Computed values

When an O atom (bonded to 1 Ga and 2 Zn; 3.48 Å from the defect) at an O vacancy (charge +2; the missing O was bonded to 1 Ga and 2 Zn; nearest metals Zn at 2.0 Å, Ga at 2.0 Å, Zn at 2.5 Å, Zn at 3.2 Å and Ga at 3.2 Å) in amorphous Ga-Zn mixed oxide with a molar Ga-to-Zn ratio of 1:5 is calculated with DFT-r2SCAN (remark: such values missed their lab check; a learned potential made the glass; the sign means little, as η is near 1), the quadrupole coupling C_Q of ¹⁷O is -4.24 MHz and the field-gradient asymmetry η is 0.93.

We ran r2SCAN on HSE06 geometries on a N-site vacancy adjacent to interstitial H in h-BN (at the measured lattice, charge +1, spin 1/2, about Cs symmetry, nucleus: B with 2 N at 1.39 to 1.40 Å, with the most spin, mean of 2 alike) (remark: this charge is never the stable one) and found that its quadrupole coupling eQVzz/h of ¹¹B is -4.16 MHz and its net spin on the atom (in its Voronoi cell) is 0.307 electrons.

We ran LAK on r2SCAN geometries on an O atom (bonded to 3 Ga; 3.99 Å from the defect) at interstitial H (charge -1; as a hydroxyl; nearest metals Ga at 2.4 Å, In at 2.5 Å, In at 2.8 Å, Ga at 2.9 Å and Ga at 3.0 Å) in amorphous In-Ga oxide (In:Ga = 1:2) (remark: such values missed their lab check; a learned potential made the glass; it may ionize in a larger cell; metals trap two of the electrons, and in HSE06 such forms are almost never as stable as charge +1) and found that its quadrupole coupling C_Q of ¹⁷O is 3.66 MHz.

We ran ωB97X-D3(BJ) on the transition state of the gas-phase reaction Si(CH3)2(N(CH3)2)2 + Si(OH)(NH2)3 → Si(CH3)2(N(CH3)2)(OSi(NH2)3) + HN(CH3)2 (singlet path; second reactant: a molecular model of a silanol on nitride; surface modeled: silicon nitride) and found that its H-N distance (forming bond) is 1.06 Å and its H-N Mayer bond order (forming bond) is 0.79.

When a surface O atom (bonded to 2 Si, and to Mg of the adsorbate; 1.7 Å below the adsorbate-free surface's top heavy atom) beside the adsorbed product of the step Mg-O-H* + HfCl4 → Mg-O-HfCl3* + HCl (earlier: MgCp2 binds at O-H and loses Cp as CpH, then H2O replaces the grafted group's Cp with OH, releasing CpH) on silanol-terminated SiO2 (α-cristobalite, (101) face) with 4.9 single ≡Si–OH sites per nm² (adsorbed at an areal density of 0.61/nm²) is calculated with PBEsol ΔSCF on r2SCAN+rVV10 geometries (remark: its lab check passed, but had no case like this; the product may have lower forms), the core-level O 1s binding energy (from the vacuum level of the adsorbate-free surface, calibrated to one measured line) is 538.69 eV and the core-level O 1s binding-energy shift (relative to the substrate's own line) is 0.75 eV.

When the gas-phase reaction Ru(EtCp)(dmpd) + Si(OH)(NH2)3 → Ru(OSi(NH2)3)(EtCp) + Hdmpd (second reactant: a molecular model of a silanol on nitride; surface modeled: silicon nitride; Hdmpd: 2,4-dimethyl-1,3-pentadiene, dmpd: 2,4-dimethylpentadienyl) is calculated with PBE0-D3(BJ)//ωB97X-D3(BJ) (remark: not checked against measurements; the new group bends back onto the metal, which a surface may not allow), the reaction enthalpy at 298 K is 122.0 kJ/mol.

We ran LAK on r2SCAN geometries on an In atom (bonded to 5 O at 2.03 to 2.22 Å) in amorphous InGaZnO_x (In/Ga/Zn molar ratio 4/2/3) (undefected host, quenched structure no. 5) (remark: such values missed their lab check, which had only other elements; a learned potential made the glass) and found that its quadrupole coupling C_Q of ¹¹⁵In is 299 MHz.

We ran PBE0-D3(BJ)//ωB97X-D3(BJ) on the gas-phase DEA pathway from BCl2(O2CH) to the fragment anion O2CH⁻ and its neutral counterpart BCl2 (remark: not checked against measurements) and found that its thermochemical threshold energy at 0 K is 2.02 eV.

We ran DFT-r2SCAN on C on Si's site with added H near the interface of SiO2 on the polar faces of 4H-SiC (0.8 Å into the 4H-SiC from interface 1, the Si face, (0001), of 4H-SiC against SiO2) (remark: one site in one model; includes a wider rearrangement of the stack; its depth differs with its charge; the passivant doesn't stay bonded at the defect; not checked against measurements) and found that its binding energy (positive if bound) relative to a free H atom (charge +1 before and after) is 3.68 eV.

We ran r2SCAN+rVV10//rev-vdW-DF2 on the Ta(NH3)Br5*-to-Ta(HBr)(NH2)Br4* step on an ε-TaN(10-11) slab terminated by N atoms (remark: this method puts whole depositions too far uphill) and found that its reaction energy (each species adsorbed separately) is 0.87 eV.

When the reaction O-H* + HfCpCl3 → O-Hf(C5H5)Cl2* + HCl (HfCpCl3 = trichloro(cyclopentadienyl)hafnium) on amorphous HfO2 with 6.7 OH/nm² (surface cell area 1.19 nm², p = 10 Pa) is calculated with transition-state theory on HSE06-D3(BJ)//r2SCAN+rVV10 (remark: r2SCAN+rVV10 missed its lab check on sticking probabilities; from a constrained structure, not a true saddle; one patch of a glass that a learned potential made; with estimated vibrations), the log10 of the rate constant of the reaction from the adsorbed state in s⁻¹ (250 °C) is 2.2.

We ran r2SCAN+rVV10 on the reaction Ga-O + HF → Ga-F + H-O of one molecule with one Ga-O bond in amorphous InGaZnO4 network (one typical scissile bond of 1.84 Å, first coordination shell of the attacked Ga: 4 O, of the leaving O: 2 Ga, 2 In at 104°, 121° and 135° from the bond) (remark: this method missed its lab check on reaction energies; a learned potential made the glass; other bonds change too; the search is unsure in glasses with a metal; the molecule falls apart with no barrier; the attacked bond doesn't fully break) and found that its reaction energy (from the free gas and the empty glass, negative if favourable) is -0.47 eV.

When the aqueous cleavage of the As-O bond of As(OH)2-OAs(OH)2 (a cluster model of the native oxide of a III-V compound of As) by acid hydrolysis with H3O⁺ (3 extra explicit H2O, [etchant] = 1 M, associative pathway) is calculated with PBE0-D3(BJ)/SMD//B3LYP-D4 (remark: this method missed its lab check; probably too high, as the hydronium must stay beside the bond), the Gibbs energy barrier at 25 °C (largest rise from the reactants or any minimum reached first) is 59.0 kJ/mol and the log10 of the Eyring rate per bond in s⁻¹ (25 °C, 1 mol/L of etchant) is 2.5.

When CH2CH2OH adsorbed on a (0001) ruthenium surface already carrying 1.9 ethylcyclopentadienyl ligands per square nanometer (cell cross-section 1.59 nm^2) is calculated with RPBE//rev-vdW-DF2 (remark: the same calculation in rev-vdW-DF2 missed its lab check on clean surfaces; the clean surface's cell may differ in width), the change in adsorption energy from the clean surface (positive if weaker) is 0.34 eV.

When TiO2 in the rutile structure with Sn occupying 1 of the Ti sites in 8 formula units (fully strained epitaxial (101) film on MoO2, P1 phase) is calculated with DFT-PBEsol (remark: not checked against measurements; for one orientation of the dopants), the strain energy relative to the stress-free cell is 56.6 meV per formula unit, the mean in-plane stress (positive if tensile) is 7.5 GPa, the strain imposed on the film's plane through the basal lattice constant (positive if tensile) is 4.82 % and the strain imposed on the film's plane through lattice constant c (positive if tensile) is -6.74 %.

We ran DFT-r2SCAN on a substitutional Sn impurity at the Si site in beta-Si3N4 (net charge -2 e) (remark: such values missed their lab check) and found that its initial-state N 1s binding-energy shift from the perfect crystal (mean over 3 atoms 1.8 Å from the defect's centre) is -1.95 eV, its initial-state N 1s binding-energy shift from the perfect crystal (one atom 2.7 Å from the defect's centre) is -3.36 eV, its initial-state Si 2p binding-energy shift from the perfect crystal (mean over 2 atoms 2.9 Å from the defect's centre, the lower in value of 2 sorts there) is -1.23 eV, its initial-state Si 2p binding-energy shift from the perfect crystal (mean over 2 atoms 2.9 Å from the defect's centre, the higher in value of 2 sorts there) is -1.15 eV, its initial-state N 1s binding-energy shift from the perfect crystal (one atom 2.9 Å from the defect's centre) is -0.68 eV and its initial-state Si 2p binding-energy shift from the perfect crystal (mean over 2 atoms 3.0 Å from the defect's centre) is -1.17 eV.